DFT results

| Crystal | Space group | Case | Functional | Remark | Result |
|---|---|---|---|---|---|
| an extra Ni atom in amorphous SrTiO3 | - | charge +2, mean over cells | DFT (r2SCAN) | a learned potential made the glass | QTAIM charge of Ni at the start of migration 1.19 e; net magnetic moment (spin) before the hop 2 μB; nearest-neighbor distance of Ni in the initial state of migration 1.92 Å; deformation energy of the glass, initial site of the hop 2.62 eV |
| a-SiO2 (1 OH : 6 Si) with a single Ni interstitial | - | charge -1, mean over cells' lowest sites | DFT (r2SCAN) | the glass is a bond-switching model | net atomic charge of Ni from Bader analysis 0.54 e; total magnetization 1 μB |
| zirconium monocarbide (ZrC) | Fm-3m, cubic | nickel interstitial | DFT (r2SCAN) | - | q_Bader(Ni) -0.02 e; Ni magnetic moment 0 μB; defect relaxation volume 14.6 Å3; shortest Ni-C interatomic distance 2.04 Å; shortest Ni-Zr interatomic distance 2.29 Å |
| osmium (Os) | P63/mmc, hexagonal | substitutional nickel dopant | DFT (r2SCAN) | - | q_Bader(Ni) 0.14 e; Ni magnetic moment 0 μB; defect relaxation volume -2.6 Å3; shortest Ni-Os interatomic distance 2.67 Å |
| interstitially incorporated Ni in amorphous Zr2Al2O7 | - | charge +2, mean over cells' lowest sites | DFT (r2SCAN) | a learned potential made the glass | net atomic charge of Ni from Bader analysis 1.26 e; total magnetization 2 μB |
| NiGa | Pm-3m | - | DFT (r2SCAN) | - | Ni Bader charge (8 Ga, 6 Ni coordination) -0.35 e; Ga Bader charge (8 Ni, 6 Ga coordination) 0.35 e |
| interstitially incorporated Ni in amorphous MgAl2O4 | - | charge 0, mean over cells' lowest sites | DFT (r2SCAN) | a learned potential made the glass | net atomic charge of Ni from Bader analysis -0.04 e; total magnetization 0.0 μB |
| interstitially incorporated Ni in amorphous MgSiO3 | - | charge +1, mean over cells' lowest sites | DFT (r2SCAN) | a learned potential made the glass | net atomic charge of Ni from Bader analysis 0.69 e; total magnetization 1 μB |